Within r2SCAN, the F_i-C_i complex in 4H-SiC (P63mc) (4H polytype, charge -2, Cs symmetry, atom: the defect's C, with 1 C and 3 Si as neighbours) (remark: further local modes may be missing) is found to have a largest wavenumber from the one-atom partial Hessian (rest of the lattice frozen) of 1031 cm^-1, a second-highest vibrational wavenumber from the single-atom partial Hessian (all other atoms frozen) of 724 cm^-1 and a single-atom vibrational frequency in the softest direction with all other atoms frozen of 575 cm^-1.

Within r2SCAN, the Li_i-B_Ge complex in diamond-cubic Ge (at the measured lattice, charge 0, C3v symmetry, atom: the defect's Li, with 1 B and 9 Ge as neighbours) (remark: may depend on the cell's size and k-points) is found to have a largest wavenumber from the one-atom partial Hessian (rest of the lattice frozen) of 372 cm^-1, a second-highest vibrational wavenumber from the single-atom partial Hessian (all other atoms frozen) of 369 cm^-1 and a single-atom vibrational frequency in the softest direction with all other atoms frozen of 349 cm^-1.

The H_i-Al_Ti complex in tetragonal SrTiO3 (I4/mcm) (charge 0, C1 but nearly Cs symmetry, atom: the defect's H, with 1 O, 1 Ti and 2 Sr as neighbours) was studied in r2SCAN (remark: the perfect host has unstable modes in r2SCAN), where its largest wavenumber from the one-atom partial Hessian (rest of the lattice frozen) equals 3489 cm^-1, its second-highest vibrational wavenumber from the single-atom partial Hessian (all other atoms frozen) equals 963 cm^-1 and its single-atom vibrational frequency in the softest direction with all other atoms frozen equals 785 cm^-1.

Within r2SCAN, interstitial B in BN (F-43m) (charge +1, D2d symmetry, atom: the defect's B, with 2 N and 1 B as neighbours) is found to have a largest wavenumber from the one-atom partial Hessian (rest of the lattice frozen) of 1321 cm^-1, a second-highest vibrational wavenumber from the single-atom partial Hessian (all other atoms frozen) of 1089 cm^-1 and a single-atom vibrational frequency in the softest direction with all other atoms frozen of 624 cm^-1.

Within RPBE at r²SCAN's lattice, the Zr_Al-Si_Al complex in alpha-Al2O3 (R-3c) (charge 0, C3 symmetry, atom: the defect's Si, with 3 O as neighbours) is found to have a largest wavenumber from the one-atom partial Hessian (rest of the lattice frozen) of 528 cm^-1.

Within r2SCAN, the H_i-F_O complex in bixbyite Sc2O3 (charge -1, C1 symmetry, atom: the defect's F, with 4 Sc and 1 O as neighbours) is found to have a largest wavenumber from the one-atom partial Hessian (rest of the lattice frozen) of 361 cm^-1, a second-highest vibrational wavenumber from the single-atom partial Hessian (all other atoms frozen) of 298 cm^-1 and a single-atom vibrational frequency in the softest direction with all other atoms frozen of 208 cm^-1.

The F_N-As_N complex in alpha-GaN (charge +2, Cs symmetry, atom: the defect's F, with 4 Ga as neighbours) was studied in r2SCAN, where its largest wavenumber from the one-atom partial Hessian (rest of the lattice frozen) equals 273 cm^-1, its second-highest vibrational wavenumber from the single-atom partial Hessian (all other atoms frozen) equals 230 cm^-1, its single-atom vibrational frequency in the softest direction with all other atoms frozen equals 201 cm^-1 and its ω_E (stiffest axis, all other atoms clamped, 72-site cell, 1 k-point) equals 269 cm^-1.

The point defect H_i in alpha-quartz GeO2 (P3121) (charge +1, C1 symmetry, atom: the defect's H, with 1 O as neighbours) was studied in r2SCAN, where its largest wavenumber from the one-atom partial Hessian (rest of the lattice frozen) equals 3165 cm^-1, its second-highest vibrational wavenumber from the single-atom partial Hessian (all other atoms frozen) equals 1198 cm^-1 and its single-atom vibrational frequency in the softest direction with all other atoms frozen equals 665 cm^-1.

Within r2SCAN, the S_O-Lu_Hf complex in monoclinic HfO2 (charge +3, at a 3-fold site of O, C1 symmetry, atom: the defect's S, with 2 O, 3 Hf and 1 Lu as neighbours) is found to have a largest wavenumber from the one-atom partial Hessian (rest of the lattice frozen) of 597 cm^-1, a second-highest vibrational wavenumber from the single-atom partial Hessian (all other atoms frozen) of 512 cm^-1 and a single-atom vibrational frequency in the softest direction with all other atoms frozen of 430 cm^-1.